Computed values

Calculations on the reaction Ge-H* + Hf(NMe2)4 → Ge-Hf(NMe2)3* + HNMe2 (Hf(NMe2)4 = tetrakis(dimethylamido)hafnium) on 2×1 reconstruction of the Si0.5Ge0.5 (100) surface terminated with one hydrogen per dimerized atom (1.22 nm² periodic slab, gas held at 10 Pa) with transition-state theory on rev-vdW-DF2//r²SCAN+rVV10 (remark: this method missed its lab check on sticking probabilities; one random arrangement of the alloy) yield a log₁₀ of the net reaction rate per surface site (s⁻¹) at 150 °C, side reactions ignored of 1.1, a log₁₀ of the net reaction rate per surface site (s⁻¹) at 250 °C, side reactions ignored of 0.4, a log₁₀ of the net reaction rate per surface site (s⁻¹) at 350 °C, side reactions ignored of 0.0 and a log₁₀ of the net reaction rate per surface site (s⁻¹) at 450 °C, side reactions ignored of -0.3.
Calculations on Ga on Zn's site in ZnTe in F-43m (in the growth that favours it most, with chemical potentials relative to the elements of 0 eV for Ga and -0.24 eV for Zn) with r²SCAN+rVV10 with HSE06 band edges (remark: not checked against measurements) yield a defect formation energy ΔHD,q (q = +1, EF = EV) of -0.60 eV and a defect formation energy ΔHD,q (q = -1, EF = EV) of 2.84 eV.
Calculations on a regular O atom near the interface of amorphous Al2O3 on amorphous InGaZn4O7 (3.0 Å into the amorphous Al2O3 from interface 2, total charge +1, reaction: O-H → H on another O, sought towards the channel's middle) with HISS + transition-state theory with a kT/h prefactor (remark: one path at one site in one model; not checked against measurements) yield a log10(k_rev/s⁻¹) with zero-point energy correction at 125 °C of 1.1 and a log10(k_rev/s⁻¹) with zero-point energy correction at 400 °C of 6.1.
Calculations on the gas-phase dissociative ionization e⁻ + Hf(NMe2)(OH)3 → Hf(NMe2)(OH)2⁺ + OH + 2 e⁻ with r²SCAN-D4//ωB97X-D3(BJ) (remark: not checked against measurements) yield a thermochemical threshold at 0 K of 11.48 eV.